Calculated properties

| crystal | space group | system | functional | remark | result |
|---|---|---|---|---|---|
| SiBCN glass (H atomic fraction 8%, model stoichiometry Si$_{28}$B$_{24}$N$_{54}$C$_{8}$H$_{10}$) | - | reaction Si-C + CH3OH → Si-OCH3 + H-C of one molecule with one Si-C bond, single typical site: bond length 1.81 Å, Si under attack with 2 N and 2 C neighbors, departing C with 2 B and 2 Si neighbors and angles to the bond of 81°, 104° and 132° | r2SCAN+rVV10 | this method missed its lab check on reaction energies; the glass is a bond-switching model; other bonds change too; this glass's gap and easiest reactions may be those of defects; the attacked bond doesn't fully break | energy of reaction from the separated gas molecule and glass, negative when energetically favored 1.97 eV |
| first transition state (TS1) of Si–Ge bond cleavage by H2O, assisted by NH$_{3}$, in the Si(OH)$_{3}$-GeH$_{3}$ cluster model of SiGe in water | - | 3 further explicit waters, etchant at 1 mol/L, associative path; at this point: Si-O forms | ωB97M-V/SMD//B3LYP-D4 | - | Wiberg index of the scissile Si–Ge bond to the leaving group 0.89; intrinsic atomic orbital (IAO) charge on the Si center 1.53 e; leaving Ge atom charge (IAO) 0.16 e; WBI(Si–O, forming) 0.24 |
| clean (111) facet of bixbyite-structured In$_{2}$O$_{3}$ | - | F atom (bonded to Mo; one of 4 alike) of intact adsorbed MoF6, at a coverage of 0.56/nm² | r2SCAN+rVV10 | partly dissociated, with a bond stretched by over 18%; at best metastable, as a reacted form is lower; a bond of the surface opens | bond distance R(F–Mo) 1.85 Å; height along the surface normal, measured from the adsorbate-free slab's topmost heavy atom 2.8 Å |
| C$_{2}$H$_{4}$ adsorbed on bare θ-TaN(0001), ending in Ta | - | molecular adsorbate, areal density 1.12 nm⁻² | r2SCAN+rVV10 | the surface is metastable, as it has a lower form | E$_{def}$(surface) 0.08 eV; adsorbate preparation energy 2.72 eV; interaction energy of the deformed adsorbate and surface -5.72 eV; ΔE$_{c}$,nl on adsorption (nonlocal dispersion term) -0.32 eV; adsorption-induced change in zero-point energy -0.02 eV; maximum adsorbate vibrational wavenumber (harmonic approximation) 3052 1/cm |
| MoSSe bilayer at 50% of the way from AbA BcB to AbA CaC stacking, upper layer Se-Mo-S and lower layer S-Mo-Se (bottom to top) | - | biaxially strained by -2%, stacking written from the bottom layer up, anion sites capitalized | DFT-LDA | not checked against measurements | ΔE$_{tot}$ w.r.t. AbA BcB stacking 15.38 meV per unit cell; vdW gap d$_{vdW}$ (atomic plane to atomic plane) 3.288 Å |
| S vacancy decorated with 2 H atoms in the interfacial region of amorphous HfO$_{2}$ on monolayer MoS$_{2}$ | - | interface 1, 1.5 Å deep in the monolayer MoS$_{2}$ | HISS | one site in one model; the passivant doesn't stay bonded at the defect; a broken-symmetry spin state; its depth differs with its charge; not checked against measurements | ΔE of passivation with a H$_{2}$ molecular reference at E$_{F}$ = E$_{midgap}$(1L MoS$_{2}$), negative = exothermic -3.00 eV |
| pristine Ir(111) | - | band of the rock of CH3 bonded to Ir (2 modes per cell) at the reacting site after the step Pt(MeCp)Me3 → Pt(MeCp)Me2* + Me*, 1.0 nm² surface cell | GGA-PBEsol | not checked against measurements; other bonds also changed, which the equation doesn't show; the product may have lower forms | IR intensity per cell with the field normal to the surface 0.2 km/mol |
| AlN | - | nickel atom occupying an aluminum lattice site, charge -2, spin 1/2, about Cs symmetry, nucleus: Al with 4 N at 1.82 to 1.91 Å, 3.17 Å from the atom with the most spin | DD-PBE0 on HSE06 geometries | the isotropic part lacks core polarization | ²⁷Al Fermi contact coupling A$_{iso}$ 2.19 MHz; b(²⁷Al) = (A$_{∥}$ − A$_{iso}$)/2 0.59 MHz |
| V_O + H near the interface of amorphous HfO$_{2}$ on single-layer WS$_{2}$ | - | distance from interface 1 into the amorphous HfO$_{2}$: 1.1 Å | HSE06+D3(BJ) | one site in one model; shallow levels aren't counted; the passivant doesn't stay bonded at the defect; includes a wider rearrangement of the stack | q$_{stable}$ at E$_{F}$ = E$_{V}$(monolayer WS$_{2}$) 3 e; lowest-energy charge state when the Fermi level is at the conduction band edge of the WS$_{2}$ monolayer 1 e |
| isolated Ir atom on a single MoSe$_{2}$ layer | - | - | rev-vdW-DF2 | the same calculation in r2SCAN+rVV10 missed its lab check on metal adatoms | adatom adsorption energy, E$_{ads}$ = E(slab+atom) − E(slab) − E(atom) -3.157 eV |
| HfNF$_{3}$* dissociation to HfF$_{3}$* and N* on HfN(100) with mixed Hf/N termination | - | - | r2SCAN+rVV10//rev-vdW-DF2 | the same calculation in rev-vdW-DF2 missed its lab check; the saddle has no imaginary mode on a rigid slab | activation energy (E$_{a}$) relative to the adsorbed reactant state 3.34 eV |
| freestanding (101)-oriented tetragonal Hf$_{0.5}$Zr$_{0.5}$O$_{2}$ (P42/nmc) thin film with a thickness of 6 cation layers | - | Miller indices referred to a 3.6 × 3.6 × 5.2 Å cell, Hf and Zr alternating plane by plane, unpassivated, 2 Nd on Hf sites and 1 O vacancy per 45 Å² surface cell, dopants in the central layers | LDA on r2SCAN+rVV10 geometries | not checked against measurements; includes the doped film's leaving its phase | Nd solution energy with hexagonal Nd$_{2}$O$_{3}$ as source and monoclinic HfO$_{2}$ as sink -0.438 eV per Nd; magnitude of the dopant-induced change in the vacuum potential step across the slab 0.39 eV |
| post-reactive complex in the gas-phase reaction of WH$_{3}$(O)F with H$_{2}$ to give WH$_{4}$(O) and HF | - | total electron spin 0 | ωB97X-D3(BJ) | - | entropy relative to the separated reactants at 298 K and 1 bar -98.5 J/(mol K); overall charge on the first reactant's atoms by Hirshfeld (stockholder) partitioning -0.12 e |
| α-cristobalite SiO$_{2}$(101) surface with 4.9 single silanol groups/nm² | - | reaction O-H* + Si(OEt)4 + H2O → O-Si(OEt)3* + EtOH + H2O (first ligand exchange), cell area 1.63 nm² | HSE06-D3(BJ)//r2SCAN+rVV10 | r2SCAN+rVV10 missed its lab check on barriers; a higher saddle may lie on the way | transition-state energy above the adsorbed reactants 1.40 eV; energy of the transition state with respect to the infinitely separated reactants -0.70 eV; activation barrier for the reverse reaction, starting from the adsorbed products 1.32 eV |
| amorphous In-Zn oxide (In:Zn = 2:1) | - | O atom (bonded to 1 In and 3 Zn at 1.93 to 2.15 Å), defect-free, quenched sample 3 | HSE06 on r2SCAN geometries | such values missed their lab check; a learned potential made the glass | ¹⁷O quadrupole coupling C_Q (eQV_zz/h) -1.56 MHz |
| Si vacancy near the interface of pseudomorphic Ge on Si(001) | - | depth 2.1 Å in Si (interface 1), site coordinated by 4 Si | HSE | one site in one model; the defect moves or rebonds away from this site | total spin magnetic moment (q = -1) 1 Bohr magnetons; minimum Si–Si distance across the vacancy (q = -1) 2.35 Å; Hirshfeld spin population of the most spin-polarized atom, Si, charge state -1 0.21 Bohr magnetons |
| amorphous multicomponent oxide with In, Ga and Zn cations in a mole ratio of 1:1:4 | - | O atom (bonded to 1 In and 3 Zn; 3.45 Å from the defect) at an O vacancy holding one H (charge -1; as H on metal; the missing O was bonded to 1 In and 2 Zn; nearest metals Zn at 1.6 Å, Zn at 1.8 Å, In at 1.8 Å, Zn at 2.8 Å and In at 2.9 Å) | HSE06 on r2SCAN geometries | such values missed their lab check; a learned potential made the glass; metals trap two of the electrons, and in HSE06 such forms are almost never as stable as charge +1; the sign means little, as η is near 1 | ¹⁷O quadrupole coupling C_Q (eQV_zz/h) -2.66 MHz |
| amorphous In-Ga-O with In:Ga = 2:1 | - | Ga atom (bonded to 5 O at 1.88 to 2.05 Å), no defects, quench #7 | r²SCAN | such values missed their lab check; a learned potential made the glass | ⁷¹Ga quadrupole coupling constant (C_Q) -13.4 MHz; asymmetry parameter η of the electric field gradient tensor 0.83 |
| amorphous multicomponent oxide with In, Ga and Zn cations in a mole ratio of 2:1:1 | - | In atom (bonded to 6 O at 2.12 to 2.34 Å), no defects, quench #8 | r²SCAN | such values missed their lab check, which had only other elements; a learned potential made the glass | ¹¹⁵In quadrupolar coupling constant C_Q 203 MHz; asymmetry parameter η of the electric field gradient tensor 0.83 |
| bare WC(0001), ending in W | - | ordered monolayer of the phosphonic acid C8H19O3P (R-PO(OH)2 → RPO3H* + ½ H2, R = octyl), 4.55 molecules per nm², 1 per cell | rev-vdW-DF2 | this kind of calculation missed its lab check | ML thickness (top atom of uncoated substrate to top atom of film, leaving out H) 11.3 Å |
| h-BN monolayer (free-standing) with a four-atom hole from one N and its three neighbours, 6 rim atoms swapped for O, plus one C atom | - | - | r2SCAN+rVV10 | r2SCAN+rVV10 missed the one such barrier measured; the atom pulls one of the sheet's from its place; the atom falls into the opening, which then holds it; leaving the opening costs more | through-sheet diffusion barrier measured from the landing position 0.00 eV |
| single Co adatom on Cu(111) with Cr in a quarter of its top layer | - | - | r2SCAN+rVV10 | this method missed its lab check on metal adatoms; functionals disagree on its spin; the added element's arrangement is assumed | adatom adsorption energy, E$_{ads}$ = E(slab+atom) − E(slab) − E(atom) -3.346 eV |
| TiH$_{3}$F + BH$_{3}$ → TiH$_{4}$ + BH$_{2}$F (gas-phase ligand exchange) | - | - | collision-limit rate theory on ωB97M-V//ωB97X-D3(BJ) | not checked against measurements; no saddle was found, and the real rate may be far lower; the pair may be trapped as a complex | log10 rate constant (upper bound, cm3 molecule-1 s-1, 100 °C, high-P limit) -22.3; log10 rate constant (upper bound, cm3 molecule-1 s-1, 200 °C, high-P limit) -19.5; log10 rate constant (upper bound, cm3 molecule-1 s-1, 300 °C, high-P limit) -17.7; log10 rate constant (upper bound, cm3 molecule-1 s-1, 400 °C, high-P limit) -16.4 |
| cubic Y$_{2}$O$_{3}$ | Ia$\bar{3}$, cubic | nickel atom occupying an yttrium lattice site, charge -1, spin 1, on the Y site with 6 O at a mean 2.28 Å, about S6 symmetry, nucleus: O with 3 Y at 2.22 to 2.29 Å and 1 Ni at 2.24 Å, 2.24 Å from the atom with the most spin, mean of 6 alike | HSE | - | ¹⁷O principal hyperfine coupling constant (smallest in magnitude) -9.56 MHz; oxygen-17 hyperfine interaction tensor eigenvalue with the middle absolute value -9.59 MHz; largest-magnitude principal value of the ¹⁷O hyperfine tensor -20.6 MHz; core-polarization contribution to the ¹⁷O isotropic hyperfine coupling constant 2.29 MHz |
| wet-etch step in which H$_{3}$PO$_{4}$(aq) cleaves the Ga-O bond of Ga(OH)$_{2}$(H$_{2}$O)-OSn(OH)$_{3}$ (a cluster standing in for IGZO, ITO or another oxide of In, Ga, Zn or Sn) | - | with 3 extra explicit water molecules and 1 M etchant, route where the new group first attaches to the metal | ωB97M-V/C-PCM//B3LYP-D4 | this method missed its lab check; rough, as its top isn't a saddle; the metal has fewer neighbors than in many solids, so may react far more easily than its film; the metal may hold too few waters; ωB97M-V's barriers on metals are below measured ones; forms with a further bridge, which can be much lower, were left out | Gibbs free energy barrier at 25 °C (largest rise from the reactants or any preceding minimum) 35.0 kJ mol⁻¹; log10 of the per-bond transition state theory rate in s⁻¹ at 25 °C in 1 M etchant 6.7 |
| freestanding ZrO$_{2}$ membrane with ($\bar{1}$11) faces and 6 cation layers, derived from the monoclinic P21/c polymorph | - | bare, 1 Hf substituting Zr per 44 Å² of cell area, dopants in the subsurface cation layer | r2SCAN+rVV10 | not checked against measurements | average bond-vector distortion on doping, cation layer 1 counted from the dopant side 0.01 Å; average bond-vector distortion on doping, cation layer 2 counted from the dopant side 0.01 Å; average bond-vector distortion on doping, cation layer 3 counted from the dopant side 0.01 Å; average bond-vector distortion on doping, cation layer 4 counted from the dopant side 0.01 Å; average bond-vector distortion on doping, cation layer 5 counted from the dopant side 0.01 Å; average bond-vector distortion on doping, cation layer 6 counted from the dopant side 0.01 Å |
| reaction iPr-amd* → CH3CH(CH2)NC(CH3)NCH(CH3)CH3* + H* on Ni/Si-terminated NiSi(010) (axes b < a < c) | - | iPr-amd: N,N'-diisopropylacetamidinate | RPBE//rev-vdW-DF2 | may include a sideways shift of the top layer, which this method favours | activation energy (E$_{a}$) relative to the adsorbed reactant state 1.13 eV |
| rutile TiO$_{2}$ | P4$_{2}$/mnm, tetragonal | missing titanium atom, net magnetization 2 μB (q = 0), 1 μB (q = -1) | HSE | one charge is never the lowest (negative U); depends on the cell's size; such values missed their lab check | lattice relaxation energy in charge state -1, starting from the relaxed structure of charge state 0 1.70 eV |
| C at a subsurface interstitial site of the Si-terminated C49-TiSi$_{2}$(021) surface | - | axes a < c < b, 1.2 C atoms/nm², most stable site 2.37 to 4.73 Å deep | RPBE on rescaled rev-vdW-DF2 geometries | the same calculation in rev-vdW-DF2 missed its lab check on pure metals; the real surface would probably be partly covered by its own adatoms | C absorption energy relative to CH$_{4}$(g) − 2 H$_{2}$(g) (negative if exothermic) 3.41 eV; relative energy (on-surface carbon taken as zero) 1.76 eV |
| 4H-SiC | - | carbon-on-silicon antisite next to a scandium atom occupying a silicon lattice site, 4H polytype, charge -1, C1 symmetry, local vibrational mode: the 5th highest of 5, mostly of atoms other than the defect's C, in a phonon gap | r²SCAN | its lab check passed, but had no case like this | change in harmonic wavenumber when the defect's carbon-12 atom is replaced by carbon-13 -1.4 1/cm |
| bare monoclinic ZrO2(-111) | - | O atom (in C3H7O; bonded to C, and to Zr of the surface) of reacted Ti(OiPr)4 (split into C9H21O3Ti (on O and Zr) and C3H7O (on Zr)), coverage 0.56 per nm² | r2SCAN ΔSCF on r2SCAN+rVV10 geometries | its lab check passed, but had no case like this; other products may be lower | O 1s core-level binding energy (CLBE, from the surface's pre-adsorption vacuum level, aligned to one measured peak) 535.23 eV; O 1s core-level shift with respect to the substrate line 0.08 eV; initial-state contribution to the O 1s core-level shift relative to the substrate peak -0.58 eV; relaxation contribution to the O 1s chemical shift with respect to the substrate peak 0.66 eV |
| AlAs | - | silicon atom occupying an aluminum lattice site next to a tellurium atom occupying an arsenic lattice site, charge-state-specific ground-state geometry | DD-r2SCAN | the pair may not be bound; not checked against measurements | (2+/0) charge transition level above the VBM 1.41 eV; pressure coefficient of ε(+2/0) − E$_{V}$ -1 meV/GPa; d[E$_{C}$ − ε(+2/0)]/dP -17 meV/GPa |